Calculated properties

We ran r2SCAN+rVV10 on tetragonal (P4mm) KNbO3(001) sandwiched between MoO2-terminated SrMoO3(001) electrodes under short-circuit conditions (17-cation-layer film, KO termination, SrMoO3 (cubic perovskite) strained to the film lattice, abrupt monodomain model) (remark: not checked against measurements) and found that its min. principal electrode strain for lattice matching to the film (tensile > 0) is -0.3 % and its electrode ε_1 (higher principal value, matched to film, tensile +) is -0.3 %.